First-principles data

hexagonal At2Sn [No. 186], 2D slab, N = 3 layers / DFT (r2SCAN) / E_vac − E_CBM: 3.84 eV
O4TiW, film with its surfaces parallel to the (110) planes, film thickness ca. 7 Å, Miller indices {100} in the underlying tetragonal lattice, Se substitution at the outermost O positions / optPBE-vdW / E_vac − E_CBM: 5.19 eV
Mo3S5Te, Se substituting for S (site 3 of 5) in a sheet, 1 in 15 / DFT (LDA) (remark: doubtful) / E_vac − E_CBM: 3.94 eV
ordered InP0.8Sb0.2, film with its surfaces parallel to the (010) planes, ~11 Å thick ({110} of the parent cubic lattice), outermost P replaced by As / hybrid DFT (HSE06) / E_vac − E_CBM: 3.90 eV